DFT results

We ran transition-state theory on rev-vdW-DF2//r2SCAN+rVV10 on (benzene)(1,3-cyclohexadiene)ruthenium adsorbed on a full inhibitor layer of (dimethylamino)trimethylsilane (bound by SiMe3(NMe2) + H* → SiC3H9* + C2H7N; 2.8 per nm²), less one molecule per cell, on amorphous SiO2 with 4.1 OH per nm² (1.45 nm² cell, gas at 10 Pa) (remark: not checked against measurements; one patch of a glass that a learned potential made; the slab has a lower form; with estimated vibrations) and found that its log₁₀ of the equilibrium fractional surface coverage of the undissociated molecule at 250 °C, reactions excluded is -9.2.

When TiCl4 adsorbed on a full inhibitor layer of acetylacetone (enol) (bound by Hacac + NH2* → C5H7O2* + NH3; 3.4 per nm²), less one molecule per cell, on amorphous Si<sub>3</sub>N<sub>4</sub> with 4.3×10¹⁴ cm⁻² NH<sub>2</sub> and 4.3×10¹⁴ cm⁻² NH (1.16 nm² periodic slab, gas held at 10 Pa) is calculated with transition-state theory on HSE06-D3(BJ)//r2SCAN+rVV10 (remark: not checked against measurements; one patch of a glass that a learned potential made; the slab has a lower form; with estimated vibrations), the log₁₀ of the equilibrium fractional surface coverage of the undissociated molecule at 250 °C, reactions excluded is -3.9.